Q: What does r2SCAN+rVV10 give for copper (111) on top of vanadium carbide (110) (rock salt structure)?
A: The metal–substrate distance is 1.85 Å.

Q: What does r2SCAN+rVV10 give for zirconium (0001) on top of magnesium oxide (001) (rock salt structure)?
A: The metal–substrate distance is 2.38 Å.

Task: estimate the r2SCAN+rVV10 result for Pd(001) on InTaO4(−111) (wolframite structure).
Answer: metal–substrate distance 1.66 Å

Task: estimate the r2SCAN+rVV10 result for chromium (110) on top of silicon nitride (10−10) (α-silicon nitride structure).
Answer: metal–substrate distance 1.73 Å

Q: What does r2SCAN+rVV10 give for hafnium (0001) on top of niobium nitride (110) (rock salt structure)?
A: The metal–substrate distance is 1.64 Å.

Task: estimate the r2SCAN+rVV10 result for Cr(110) on YAlO3(001) (orthorhombic perovskite structure).
Answer: metal–substrate distance 1.63 Å

Task: estimate the r2SCAN+rVV10 result for tungsten (110) on top of molybdenum dioxide (010) (tugarinovite structure).
Answer: metal–substrate distance 1.39 Å

Task: estimate the r2SCAN+rVV10 result for titanium (0001) on top of lanthanum scandate (001) (orthorhombic perovskite structure).
Answer: metal–substrate distance 1.25 Å

Task: estimate the r2SCAN+rVV10 result for aluminum (111) on top of scandium nitride (001) (rock salt structure).
Answer: metal–substrate distance 2.44 Å

Task: estimate the r2SCAN+rVV10 result for Cu(111) on Al2O3(0001) (corundum structure).
Answer: metal–substrate distance 2.07 Å

Task: estimate the r2SCAN+rVV10 result for Ni(111) on SrF2(111) (fluorite structure).
Answer: metal–substrate distance 2.22 Å

Q: What does r2SCAN+rVV10 give for Au(111) on MgF2(110) (rutile structure)?
A: The metal–substrate distance is 2.42 Å.

Task: estimate the r2SCAN+rVV10 result for Pd(001) on LaGaO3(120) (orthorhombic perovskite structure).
Answer: metal–substrate distance 1.61 Å

Task: estimate the r2SCAN+rVV10 result for osmium (0001) on top of yttrium orthosilicate (001) (X2 oxyorthosilicate structure).
Answer: metal–substrate distance 2.23 Å

Task: estimate the r2SCAN+rVV10 result for titanium (0001) on top of zinc fluoride (100) (rutile structure) (remark: the interface didn't stay intact).
Answer: metal–substrate distance 1.20 Å

Q: What does r2SCAN+rVV10 give for titanium aluminide (101) on top of tellurium dioxide (100) (paratellurite structure) (remark: the interface didn't stay intact)?
A: The metal–substrate distance is 0.41 Å.

Task: estimate the r2SCAN+rVV10 result for tin (100) on top of vanadium carbide (110) (rock salt structure).
Answer: metal–substrate distance 2.00 Å

Q: What does r2SCAN+rVV10 give for barium (110) on top of calcium fluoride (111) (fluorite structure)?
A: The metal–substrate distance is 2.70 Å.

Task: estimate the r2SCAN+rVV10 result for CuAu (101) on top of Sn-terminated strontium stannate (010) (orthorhombic perovskite structure).
Answer: metal–substrate distance 2.00 Å

Q: What does r2SCAN+rVV10 give for rhodium (001) on top of hafnium oxide (−111) (baddeleyite structure)?
A: The metal–substrate distance is 1.55 Å.

Q: What does r2SCAN+rVV10 give for molybdenum (110) on top of yttrium tantalate (−111) (M′-fergusonite structure)?
A: The metal–substrate distance is 1.41 Å.

Task: estimate the r2SCAN+rVV10 result for palladium (111) on top of gallium phosphate (01−12) (berlinite structure).
Answer: metal–substrate distance 2.01 Å

Q: What does r2SCAN+rVV10 give for molybdenum (110) on top of beryllium oxide (11−20) (wurtzite structure)?
A: The metal–substrate distance is 2.25 Å.

Task: estimate the r2SCAN+rVV10 result for Pt3Sn(111) on WSi2(001) (molybdenum disilicide structure).
Answer: metal–substrate distance 2.01 Å

Q: What does r2SCAN+rVV10 give for iridium (001) on top of La-terminated lanthanum oxyorthosilicate (010) (X1 oxyorthosilicate structure)?
A: The metal–substrate distance is 2.09 Å.

Q: What does r2SCAN+rVV10 give for copper (001) on top of hafnium silicate (100) (zircon structure)?
A: The metal–substrate distance is 1.77 Å.

Q: What does r2SCAN+rVV10 give for titanium (0001) on top of TiAl-terminated Ti$_{3}$AlN (111) (antiperovskite structure)?
A: The metal–substrate distance is 2.31 Å.

Task: estimate the r2SCAN+rVV10 result for nickel (111) on top of germanium dioxide (110) (rutile structure).
Answer: metal–substrate distance 1.74 Å

Task: estimate the r2SCAN+rVV10 result for rhodium (111) on top of tin dioxide (100) (rutile structure) (remark: the interface didn't stay intact).
Answer: metal–substrate distance 1.32 Å

Task: estimate the r2SCAN+rVV10 result for silver (111) on top of zinc oxide (11−20) (wurtzite structure).
Answer: metal–substrate distance 2.26 Å

Task: estimate the r2SCAN+rVV10 result for cobalt aluminide (110) on top of Sr-terminated strontium hafnate (010) (orthorhombic perovskite structure).
Answer: metal–substrate distance 2.68 Å

Task: estimate the r2SCAN+rVV10 result for Mo(110) on Mo2C(101) (ζ-Fe2N structure).
Answer: metal–substrate distance 1.60 Å